Formula, Space group, System, Theory, Result, measured
Mn3Sn, P63/mmc, spins ferromagnetic, PBEsol, volume per atom 13 A^3/atom, -
TlGaSe2, I222, "ε_[010] = +1%, uniaxial", PBE, cell parameter a 6.790 Å; lattice parameter b 7.994 Å; c-axis length 8.159 Å; crystallographic density D_x 6.480 g/cm³; mean nearest-neighbor separation 2.719 Å; shortest center-to-vertex distance in the Ga coordination polyhedron 2.468 Å, unstrained TlGaSe2 (C2/c): density = 6.4 g/cm³
Hf4Zr3N7, R-3m, -1% uniaxial strain along [0001], PBEsol, computed bandgap energy 0.0 eV, -
Ge3BrI5, P3m1, -, LDA, K_0 20 GPa, -